AgSbSeS (space group #160) by r2SCAN+rVV10 and r2SCAN → centre of the most intense infrared absorption band 183 cm-1, integrated intensity of the strongest infrared absorption band 1071 km/mol, sum of IR intensities 1405 km/mol, highest LO frequency of the IR-active modes 249 cm-1
Mg3AsP (space group #11) by r2SCAN+rVV10 and r2SCAN → centre of the most intense infrared absorption band 395 cm-1, integrated intensity of the strongest infrared absorption band 564 km/mol, sum of IR intensities 2157 km/mol, highest LO frequency of the IR-active modes 447 cm-1
Bi2SnTe4 (space group #166) by r2SCAN+rVV10 and r2SCAN → centre of the most intense infrared absorption band 60 cm-1, integrated intensity of the strongest infrared absorption band 2194 km/mol, sum of IR intensities 4591 km/mol, highest LO frequency of the IR-active modes 142 cm-1
Ca2In2O5 (space group #62) by r2SCAN meta-GGA → centre of the most intense infrared absorption band 307 cm-1, integrated intensity of the strongest infrared absorption band 1142 km/mol, sum of IR intensities 5832 km/mol, highest LO frequency of the IR-active modes 646 cm-1